Calculations on titanium aluminum antimonide (Ti₄AlSb) (C2/m) with r2SCAN meta-GGA yield a plasma energy ħω_p of 2.92 eV, a √⟨v_F²⟩ of 2.88 ×10⁵ m/s, a ρ_0λ product of 19.3 ×10⁻¹⁶ Ω m², a min. plasma freq. of 1.85 eV, a ħω_p (max) of 4.10 eV and a ρ × λ (best axis) of 11.1 ×10⁻¹⁶ Ω m².
With r2SCAN meta-GGA, we obtain for Ta₄Nb₃Mo₂ intermetallic (P1̄) a plasma energy ħω_p of 5.22 eV, a √⟨v_F²⟩ of 4.22 ×10⁵ m/s, a ρ_0λ product of 8.51 ×10⁻¹⁶ Ω m², a min. plasma freq. of 4.89 eV, a ħω_p (max) of 5.68 eV and a ρ × λ (best axis) of 7.03 ×10⁻¹⁶ Ω m².
Calculations on CaMg₂CuAu₄ intermetallic (R3̄m) with r2SCAN meta-GGA yield a plasma energy ħω_p of 5.32 eV, a √⟨v_F²⟩ of 8.39 ×10⁵ m/s, a ρ_0λ product of 15.5 ×10⁻¹⁶ Ω m², a min. plasma freq. of 3.72 eV, a ħω_p (max) of 5.96 eV and a ρ × λ (best axis) of 12.7 ×10⁻¹⁶ Ω m².
With r2SCAN meta-GGA, we obtain for TiNi2Pd (P4/mmm) a plasma energy ħω_p of 2.59 eV, a √⟨v_F²⟩ of 3.67 ×10⁵ m/s, a ρ_0λ product of 35.2 ×10⁻¹⁶ Ω m², a min. plasma freq. of 2.44 eV, a ħω_p (max) of 2.66 eV and a ρ × λ (best axis) of 34.4 ×10⁻¹⁶ Ω m².
With r2SCAN meta-GGA, we obtain for scandium nickel rhodium phosphide (Sc₂Ni₂Rh₄P) (I4/mmm) a plasma energy ħω_p of 2.87 eV, a √⟨v_F²⟩ of 2.63 ×10⁵ m/s, a ρ_0λ product of 17.5 ×10⁻¹⁶ Ω m², a min. plasma freq. of 2.45 eV, a ħω_p (max) of 3.06 eV and a ρ × λ (best axis) of 15.9 ×10⁻¹⁶ Ω m².
With r2SCAN meta-GGA, we obtain for Fe₃Co₄ intermetallic (R3̄m) a plasma energy ħω_p of 6.50 eV, a √⟨v_F²⟩ of 5.20 ×10⁵ m/s, a ρ_0λ product of 8.69 ×10⁻¹⁶ Ω m², a min. plasma freq. of 6.30 eV, a ħω_p (max) of 6.60 eV and a ρ × λ (best axis) of 8.32 ×10⁻¹⁶ Ω m².
With r2SCAN meta-GGA, we obtain for Y₂Pd₃Pt₃ intermetallic (Pmmm) a plasma energy ħω_p of 4.68 eV, a √⟨v_F²⟩ of 5.31 ×10⁵ m/s, a ρ_0λ product of 13.4 ×10⁻¹⁶ Ω m², a min. plasma freq. of 3.97 eV, a ħω_p (max) of 5.26 eV and a ρ × λ (best axis) of 10.6 ×10⁻¹⁶ Ω m².
With r2SCAN+rVV10, we obtain for potassium uranium sulfide (K₂US₃) (C2/m) a plasma energy ħω_p of 0.34 eV, a √⟨v_F²⟩ of 1.16 ×10⁵ m/s, a ρ_0λ product of 519 ×10⁻¹⁶ Ω m², a min. plasma freq. of 0.07 eV, a ħω_p (max) of 0.43 eV and a ρ × λ (best axis) of 325 ×10⁻¹⁶ Ω m².
Calculations on Pd₆Au₂Zn intermetallic (C2/m) with r2SCAN meta-GGA yield a plasma energy ħω_p of 4.30 eV, a √⟨v_F²⟩ of 3.94 ×10⁵ m/s, a ρ_0λ product of 13.5 ×10⁻¹⁶ Ω m², a min. plasma freq. of 3.82 eV, a ħω_p (max) of 4.87 eV and a ρ × λ (best axis) of 12.1 ×10⁻¹⁶ Ω m².
With r2SCAN meta-GGA, we obtain for HfCoGa (P-62m) a plasma energy ħω_p of 2.60 eV, a √⟨v_F²⟩ of 2.60 ×10⁵ m/s, a ρ_0λ product of 21.2 ×10⁻¹⁶ Ω m², a min. plasma freq. of 2.20 eV, a ħω_p (max) of 3.26 eV and a ρ × λ (best axis) of 15.8 ×10⁻¹⁶ Ω m².
With r2SCAN+rVV10, we obtain for Ca2FeCoB2 (P-4m2) a plasma energy ħω_p of 1.88 eV, a √⟨v_F²⟩ of 1.99 ×10⁵ m/s, a ρ_0λ product of 30.8 ×10⁻¹⁶ Ω m², a min. plasma freq. of 1.47 eV, a ħω_p (max) of 2.05 eV and a ρ × λ (best axis) of 26.0 ×10⁻¹⁶ Ω m².
With r2SCAN meta-GGA, we obtain for CaMg₈Pd₄ intermetallic (I4/mmm) a plasma energy ħω_p of 5.41 eV, a √⟨v_F²⟩ of 7.37 ×10⁵ m/s, a ρ_0λ product of 13.1 ×10⁻¹⁶ Ω m², a min. plasma freq. of 4.24 eV, a ħω_p (max) of 5.91 eV and a ρ × λ (best axis) of 11.2 ×10⁻¹⁶ Ω m².